Computed values

wurtzite ZnO (P6_3mc, hexagonal), P_O center, neutral, 1 unpaired electron
functional: DFT-r2SCAN
P off-site displacement Δr: 0.04 angstrom

3C-SiC (F-43m, cubic), P_Si center, charge +1
functional: DFT-r2SCAN
P off-site displacement Δr: 0.00 angstrom